Crystal & Symmetry & Case & Theory & Remark & Result & lab value \\
\hline
Cd$_6$SeS$_3$Te$_2$ & C2, No. 5 & - & HSE06 hybrid DFT & - & lowest optical-branch frequency at the BZ center (negative for an imaginary mode) 39.79 cm-1 & - \\
Sc$_4$SeS$_3$Cl$_4$ & Fmm2, No. 42 & - & r²SCAN+rVV10 & - & alloy formation enthalpy from the Pmmn parent compounds ScSCl and ScSeCl 3.796 meV/atom & - \\
Rh2Ru & Immm & - & PET-OMAD-S (machine-learned potential) & - & bulk modulus B 292 GPa & - \\
barium yttrium oxide & Fd$\bar{3}$m, No. 227 & (110) plane strained biaxially by +2.25%, remaining dimensions unchanged & OFR2 & - & calculated E$_g$^dir 3.620 eV & - \\
ordered Hf$_{0.5}$Zr$_{0.5}$PtS$_4$ & C2/m, No. 12 & - & rVV10 & - & E$_{form}$ -1.1 eV/atom & - \\
Si3Ge5 & Amm2 & - & r2SCAN meta-GGA & without LO-TO splitting & maximum zone-center phonon frequency (no LO-TO splitting) 466 cm-1 & - \\
YAgZnAl$_2$ & I4mm, No. 107 & - & DFT (PBEsol) & - & lowest optical-branch frequency at the BZ center (negative for an imaginary mode) 100.5 cm-1; ab-plane electron-phonon resistivity at 300 K 13.57 μΩ-cm; phonon-induced electrical resistivity in the c direction at 300 K 18.11 μΩ-cm; electron-phonon coupling constant λ 0.342; mean free path l$_e$ of conduction electrons at 300 K 9.134 nm & - \\
KHg$_2$InSe$_4$ & I222, No. 23 & - & GW (G0W0@HSE06) & - & calculated band-gap energy 2.8 eV & - \\
ZrRhBi & F-43m & - & r2SCAN meta-GGA & doubtful & mean electronic dielectric constant ε$_∞$ 17.30; isotropically averaged refractive index n(λ → ∞) 4.159 & - \\
RbLiGeF$_6$ & P312, No. 149 & [0001], [1$\bar{1}$00] shear strain component = +1.2% & PET-MAD-S 1.6 (machine-learned potential) & - & strain energy per atom 0.114 meV/atom; shear stress τ 0.196 GPa & - \\
Rb$_2$CdBr$_4$ & I4/mmm, No. 139 & - & r²SCAN+rVV10 & - & average electron effective mass 0.43 m₀ & - \\
Co$_4$HfV$_3$ & Im$\bar{3}$m, No. 229 & - & TPSS & - & magnetic moment 0.9 μB/atom & - \\
NaAg$_3$HfS$_4$ & P$\bar{4}$3m, No. 215 & - & ωB97X & - & calculated band-gap energy 6.8 eV & - \\
MgSc$_2$Al & Fm$\bar{3}$m, No. 225 & - & OFR2 & - & density of states within about 0.2 eV of the Fermi energy 0.621 states/eV per atom; mean Fermi speed 3.488 10⁵ m/s & - \\
CuO2 & Immm & - & HSE06 hybrid DFT & - & magnetic moment 0.3 μB/atom & - \\
α-Ga2O3 & R-3c & -1.2% biaxial strain in the (10-10) plane & HISS & - & calculated E$_g$^dir 6.190 eV & unstrained Ga2O3 (α (corundum), R-3c): smallest direct gap = 5.3 eV \\
ZnIn2SnN4 & I-4 & - & DFT (PBEsol) & - & lowest optical-branch frequency at the BZ center (negative for an imaginary mode) 124.0 cm-1 & - \\
Sr$_2$Zn$_2$OSe$_2$F$_2$ & I4/mmm, No. 139 & - & r2SCAN meta-GGA & - & lowest optical-branch frequency at the BZ center (negative for an imaginary mode) -34.05 cm-1; mean electronic dielectric constant ε$_∞$ 4.710; isotropically averaged refractive index n(λ → ∞) 2.170; extraordinary minus ordinary refractive index -0.217 & - \\
ZrTeHI & R3m, No. 160 & - & HSE06+D3 & - & volume per atom 23 Å³/atom & - \\
ordered In$_{0.25}$Ga$_{0.5}$Al$_{0.25}$Sb & C2/m, No. 12 & - & DFT (PBEsol) & - & E$_{form}$ 0.0 eV/atom & - \\
YSO & Cmce, No. 64 & - & HSE06 hybrid DFT & - & E$_{form}$ -2.8 eV/atom & - \\
Hg2Mg3S5 & R3m & - & r2SCAN meta-GGA & - & lowest optical-branch frequency at the BZ center (negative for an imaginary mode) 21.05 cm-1 & - \\
purple plague (AuAl$_2$) & - & (001) plane strained biaxially by +2.4%, remaining dimensions unchanged & EAM (force field) & without LO-TO splitting & maximum zone-center phonon frequency (no LO-TO splitting) 182 cm-1 & - \\
Lu2YAlO6 & R-3 & - & mTASK & doubtful & m$_h$* (harmonic average over directions) 2.085 m₀ & - \\
YNi & Cmcm, No. 63 & - & HSE06 hybrid DFT & doubtful: it relaxed to a cell whose proportions differ from the given one's by over 8% & calculated band-gap energy 0.0 eV & - \\
SrAg$_2$SnSi & I4mm, No. 107 & keeping the SrMg$_2$SnSi lattice & DFT (PBEsol) & doubtful & density of states within about 0.2 eV of the Fermi energy 0.381 states/eV per atom & - \\
HfV2Si6 & C222 & - & r2SCAN meta-GGA & - & volume per atom 14 Å³/atom & - \\
Y2Ru3Ni & R-3m & - & vdW-DF3-opt1 & - & density of states within about 0.2 eV of the Fermi energy 0.729 states/eV per atom & - \\
Li$_4$AgAu$_3$S$_4$ & C2/m, No. 12 & - & DFT (PBEsol) & doubtful & mean electronic dielectric constant ε$_∞$ 6.679; isotropically averaged refractive index n(λ → ∞) 2.584 & - \\
BaAg$_2$GeSSe$_3$ & P1, No. 1 & uniaxially strained by +1% along [100] & PET-OMat-S (machine-learned potential) & - & lowest optical-branch frequency at the BZ center (negative for an imaginary mode) 32.35 cm-1 & - \\
ordered In$_{0.8}$Al$_{0.2}$P & I$\bar{4}$m2, No. 119 & - & DFT-LDA & - & average electron effective mass 0.08 m₀ & - \\
Co2CuAl3 & Cmmm & - & PET-OMat-S (machine-learned potential) & - & Hill-averaged shear modulus G$_H$ 54.26 GPa; aggregate Young's modulus Y (VRH) 145.4 GPa; Poisson's ratio (Voigt–Reuss–Hill average) 0.340; polycrystalline longitudinal elastic wave velocity v$_l$ 6.117 km/s; transverse elastic wave velocity in the polycrystal 3.013 km/s; Debye temperature derived from elastic moduli 438.1 K & - \\